First-principles data

At the HSE06 on r²SCAN+rVV10 geometries level, layered hexagonal (held flat) AlN with Mg on 4.17% of the cation sites and Si on 4.17% of the cation sites (stress-free, one quasi-random Al44Mg2Si2N48 cell) (remark: this method missed its lab check) shows a theoretical band gap (counting any defect levels) of 4.56 eV.
According to scalar-relativistic ωB97M-V, a free pair of neutral chlorine and germanium atoms (lowest electronic state found, head-on collision, by centre-of-mass energy) (remark: not checked against measurements) has a classical turning point at 1 eV of 1.633 angstrom, a classical turning point at 3 eV of 1.571 angstrom, a classical turning point at 10 eV of 1.435 angstrom, a classical turning point at 30 eV of 1.240 angstrom, a classical turning point at 100 eV of 0.968 angstrom and a classical turning point at 300 eV of 0.722 angstrom.
According to ωB97M-V/SMD//B3LYP-D4, the hydrolysis of the Si–C bond of Si(OH)3-CH3 (a low-k organosilicate cluster model) in aqueous solution (3 further explicit waters, in pure water, associative path) (remark: this method missed its lab check) has a ΔE_elec of the reactant complex vs. separated reactants of -41.8 kJ mol⁻¹, an electronic energy of TS1 (Si–O bond formation and 2 H transfers) relative to the separated reactants of 55.9 kJ mol⁻¹, a ΔE_elec of the intermediate (adduct) vs. separated reactants of 52.2 kJ mol⁻¹, an electronic energy ΔEel of the second TS (H transfer with rupture of the Si–C bond) referenced to the infinitely separated reactants of 151.3 kJ mol⁻¹ and a ΔEel(separated reactants → product complex) of -117.4 kJ mol⁻¹.
According to rev-vdW-DF2, AlI3 adsorbed on NiAl(110) exposing both Al and Ni atoms (remark: this method missed its lab check on binding energies) has a harmonic-oscillator adsorption free energy at 10 Pa, 200 °C of -0.73 eV, a harmonic-oscillator adsorption free energy at 10 Pa, 300 °C of -0.47 eV and a harmonic-oscillator adsorption free energy at 10 Pa, 400 °C of -0.21 eV.
According to PBEsol on HSE06 geometries, N on O's site in InGaZnO4 (P2/m) (Ga and Zn ordered in rows, charge 0, spin 1/2, on the O site with 2 Ga and 2 Zn at a mean 2.03 Å, about Cs symmetry, nucleus: Zn with 1 N at 1.98 Å and 3 O at 1.98 to 2.00 Å, 1.98 Å from the atom with the most spin) has a quadrupole coupling constant of ⁶⁷Zn of -11.9 MHz and a ∫(ρ↑ − ρ↓) dV over the atom's Voronoi cell of 0.013 electrons.
According to RPBE, N at the bcc Mo Σ17 (530)[001] symmetric tilt grain boundary (one solute atom per 0.87 nm²) (remark: only its sign in r2SCAN was checked against measurements) has a change in Griffith work of interfacial separation per solute atom (Rice-Wang, negative if embrittling), solute at the energetically preferred site on either fracture surface of -0.82 eV.
According to r2SCAN, Mo-doped ZnO (P63mc, 2.08% of Zn sites substituted, 8.8×10²⁰ cm⁻³) (periodic array of neutral dopants, at the undoped r2SCAN lattice, no spin-orbit coupling) (remark: not checked against measurements) has a theoretical mean energy of the majority-spin Mo d level in the gap (above the valence band edge) of 0.90 eV, a theoretical bottom of the majority-spin Mo d level in the gap (above the valence band edge) of 0.9 eV, a theoretical top of the majority-spin Mo d level in the gap (above the valence band edge) of 0.910 eV, a filling of the majority-spin Mo d level in the gap of 100 % and a share on Mo of the majority-spin Mo d level in the gap of 69 %.
At the r²SCAN+rVV10 level, TaCl5 adsorbed on Ir(111), with a quarter layer of O in fcc hollows (2×2) (coverage 0.98 per nm², intact) (remark: not checked against measurements; at best metastable, as a reacted form is lower in r2SCAN+rVV10; a bond of the surface opens) shows an adsorption energy, negative when adsorption is favourable of -2.85 eV.
At the ωB97M-V//ωB97X-D3(BJ) level, the gas-phase dissociative electron attachment e⁻ + ZrCpH3 → ZrH3 + Cp⁻ (remark: not checked against measurements) shows a thermochemical reaction threshold ΔE(0 K) of 2.90 eV.
At the PBE0-D3(BJ)//ωB97X-D3(BJ) level, gaseous SiH2I2 (name: diiodosilane) shows a VIE of 9.33 eV.
According to r2SCAN, an O atom (neighbours Ga at 1.84 Å (which has 4 O), Ga at 1.88 Å (3 O), Zn at 1.99 Å (4 O); 2.9 Å from the defect) at an O vacancy (charge +1; the missing O was bonded to 2 Ga and 1 Zn; nearest metals Ga at 1.7 Å, Ga at 2.2 Å, Ga at 3.1 Å, Zn at 3.3 Å and Zn at 3.4 Å) in a-In–Ga–Zn–O with cation ratio In:Ga:Zn = 1:1:2 (remark: not checked against measurements; a learned potential made the glass; this form is never the stable one in HSE06) has a Fermi contact coupling A_iso of ¹⁷O of -102 MHz, a principal value of A(¹⁷O) with the smallest magnitude of -90.0 MHz, an intermediate-magnitude ¹⁷O A-tensor principal component of -91.0 MHz and a largest-magnitude principal value of the ¹⁷O hyperfine tensor of -125 MHz.
According to PBEsol on HSE06 geometries, the model's only O atom bonded to two Si and one Ga in the amorphous SiO2 in a stack of SiO2 on the polar faces of Al0.25Ga0.75N (remark: atoms' shifts narrowly missed their lab check; one small model of the interface) has an O 1s initial-state CLS with respect to the average line position in the a-SiO2 interior of 1.19 eV.
At the transition-state theory on r²SCAN+rVV10 level, the reaction O-H* + Hf(NMe2)4 → O-Hf(NMe2)3* + HNMe2 (Hf(NMe2)4 = tetrakis(dimethylamido)hafnium) at a full inhibitor layer of 2,2,6,6-tetramethyl-3,5-heptanedione (enol) (bound by Hthd + OH* → C11H19O2* + H2O; 1.4 per nm²) on amorphous SiO2 with 4.1 OH per nm² (1.45 nm² cell, gas at 10 Pa) (remark: not checked against measurements; from a constrained structure, not a true saddle; one patch of a glass that a learned potential made; the reference layer relaxed to a lower form; the slab has a lower form; with estimated vibrations) shows an activation energy for reaction out of the adsorbed state from the Arrhenius equation at 250 °C of 1.23 eV, a log₁₀ of the Arrhenius prefactor for the surface reaction starting from the adsorbed state, in s⁻¹, at 250 °C of 9.9, a common logarithm of the forward reaction rate coefficient (per second, from the adsorbed state) at 250 °C of -1.9, a log10 of the reverse rate constant in s⁻¹ at 250 °C of 4.1 and a log10 of the reaction probability at 250 °C of -13.5.
According to HSE06, a Cu atom occupying a Hf lattice site in ordered Hf0.5Zr0.5O2 (Pc, monoclinic) (polar orthorhombic phase, Hf and Zr in alternate (001) planes, charge +1, spin 2, about C1 symmetry, nucleus: Cu with 6 O at 1.94 to 2.22 Å, part of the defect and with the most spin) (remark: transition-metal guests' couplings missed their lab check; this charge is never the stable one; a lower, rearranged state exists; the orbital term is left out, and may be large) has an axial hyperfine parameter b of copper-63 (A∥ = a_iso + 2b) of 9.76 MHz.
According to rev-vdW-DF2, CH3CH2CH2 adsorbed on IrAl(110) exposing both Al and Ir atoms has a d_min(C–Ir), adsorbate C to surface Ir of 2.20 angstrom and a max. C-C bond length (adsorbate) of 1.53 angstrom.
According to ωB97M-V/SMD//B3LYP-D4 with 12 explicit outer waters, the aqueous half-reaction [Cu(C2H2O2S)(H2O)3] + e⁻ ⇌ [Cu(C2H2O2S)(H2O)2]⁻ + H2O (ligand, in any protonation state: thioglycolate) (remark: the method's mean absolute error on like measurements is 0.19 V) has a standard reduction potential E° versus the standard hydrogen electrode of 0.07 V.
At the harmonic transition-state theory on r²SCAN+rVV10//rev-vdW-DF2 level, the reaction CN* → C* + N* on Si-terminated CoSi2(111) precovered with 16.1 Si per nm² (1.12 nm² cell) (remark: the same calculation in rev-vdW-DF2 missed its lab check on clean surfaces' barriers; the surface itself rearranges; the saddle has no imaginary mode on a rigid slab; the products may have a lower form, or attract) shows a log10 of the site-normalized backward rate constant in s⁻¹ at unit coverages, 300 °C of 8.0.
According to rev-vdW-DF2//r²SCAN+rVV10, the etch step (*Si)GeH2Cl → *SiCl + GeH2(g) (GeH2 leaving) on H-terminated Si(111) with one H per top-layer Si atom (1.15 nm² cell) (remark: r2SCAN+rVV10 missed its lab check on desorption) has a net reaction energy after product desorption of 1.73 eV.
According to rev-vdW-DF2, CH3CH2CH2* on tetragonal MoSi2(110) (Mo/Si termination) has a d_min(C–Si), adsorbate C to surface Si of 1.95 angstrom, a d_min(H–Mo), adsorbate H to surface Mo of 2.06 angstrom and a max. C-C bond length (adsorbate) of 1.53 angstrom.
At the PBEsol level, Pca2₁ HfO2 with Zr on 75% of cation sites, the dopants filling neighbouring cation planes one after another along b (stress-free, Zr24Hf8O64 cell) (remark: not checked against measurements) shows an orientationally averaged ε∞ of 5.43.
At the DD-PBE0 + transition-state theory with r²SCAN prefactors level, oxygen vacancy (V_O) in amorphous indium gallium zinc oxide with In:Ga:Zn = 2:1:1 (171-atom sample no. 8) (remark: a learned potential made the glass; not checked against measurements) shows a log10 D_eff [cm²/s] (T = 100 °C, EF = CBM, trapping at q = 0) of -23.7, a log10 D_eff [cm²/s] (T = 200 °C, EF = CBM, trapping at q = 0) of -19.1 and a log10 D_eff [cm²/s] (T = 300 °C, EF = CBM, trapping at q = 0) of -16.1.
According to r²SCAN+rVV10, a substrate-free ZrO2 film 6 cation layers thick, cut parallel to the (001) plane of the monoclinic P21/c crystal (with 1 H2O taken up on each face per 27 Å² cell) (remark: not checked against measurements) has an interlayer relaxation between cation layers 1 and 2 relative to the bulk (numbered from the surface, averaged over both faces) of 0.9 %, an interlayer relaxation between cation layers 2 and 3 relative to the bulk (numbered from the surface, averaged over both faces) of 0.6 % and an interlayer relaxation between cation layers 3 and 4 relative to the bulk (numbered from the surface, averaged over both faces) of 0.7 %.
At the r²SCAN+rVV10 level, the reaction C6H13S* + H2O → HexSH + OH* at a full inhibitor layer of hexanethiol (bound by HexSH → C6H13S* + ½ H2; 6.1 per nm²) on clean W(110) (1.48 nm² cell) (remark: an unconfirmed saddle; the reference surface relaxed to a lower form; the saddle may be that of another motion) shows a qB(reacting S, TS) from Bader charge analysis of -0.38 e, a qB(reacting O, TS) from Bader charge analysis of -1.21 e and a qB(reacting H, TS) from Bader charge analysis of 0.17 e.
At the CCSD(T)//ωB97X-D3(BJ) level, the gas-phase dissociative ionization e⁻ + CCl2I2 → CClI2 + Cl⁺ + 2 e⁻ shows a thermochemical reaction threshold ΔE(0 K) of 15.71 eV.
At the PBE0-D3(BJ)/SMD//B3LYP-D4 with no outer waters level, the aqueous conversion of [Hf(C6H4O2)(OH)4]²⁻ (octahedral, singlet, ligand bound by 2 phenolic O) to [Hf(C6H4O2)(OH)4(H2O)]²⁻ (pentagonal bipyramidal, singlet, ligand bound by 2 phenolic O) (balanced by liquid water; ligand, in any protonation state: catecholate) (remark: not checked against measurements) shows a change in standard Gibbs free energy at 25 °C of 35.7 kJ mol⁻¹.
According to rev-vdW-DF2, the reaction B2* → 2 B* on Ru(0001) (remark: not checked against measurements) has an energy of reaction with all species adsorbed separately of 0.08 eV.
At the ωB97M-V//r²SCAN+rVV10 level, the reaction ZrCl3* + F* + HCl(g) → ZrCl4* + HF(g) at a top Zr atom (originally bonded to 6 F) on β-ZrF4(100) (1.54 nm² cell) (remark: not checked against measurements; a state may be metastable) shows a reaction energy of ligand uptake of 0.82 eV.
According to PBE0-D3(BJ), the gas-phase reaction WCl5(NHMe) → WCl5 + NHMe has a length of the W-N bond to the dissociating ligand before dissociation of 1.933 angstrom, a summed Wiberg-Mayer bond order to the departing ligand of 1.14, a relaxed force constant of the dissociating bond of 369 N/m, a net Bader charge on the leaving group in the reactant of -0.22 e and an unrelaxed electronic dissociation energy of 327 kJ mol⁻¹.
At the PBEsol at r²SCAN's lattice level, a N atom occupying an O lattice site adjacent to a Hf atom occupying an Al lattice site in corundum (Al2O3) (charge 0, C1 symmetry) (remark: the structure may be metastable in r2SCAN) shows an average N–Al bond length over 2 bonds to the defect N of 1.851 angstrom.
At the HSE06 on r²SCAN+rVV10 geometries level, a freestanding rutile-type GeO2 (P42/mnm) nanosheet with (001) faces and a thickness of 7 cation layers (bare) (remark: not checked against measurements; the k-mesh can miss a band edge) shows a χ (bulk CBM, two-surface average) of 4.35 eV.
According to HSE06 on r²SCAN geometries, an extra thallium atom in CH2-bridged organosilicate glass (SiCOH) with a CH2 bridge fraction of 0.25 (charge 0, mean over cells' lowest sites) (remark: not checked against measurements; the glass is a bond-switching model) has an E_sol vs. isolated Tl atom of -0.15 eV.
According to HSE06, missing N atom near the interface of a Si2N2O film on Si(001) (0.4 Å into the Si from interface 2, at a site bonded to 3 Si, Fermi level at the VBM of Si, against N2 molecules) (remark: one site in one model; the carrier is trapped on other atoms nearby; not checked against measurements) has a formation energy, charge state +2 of 1.52 eV.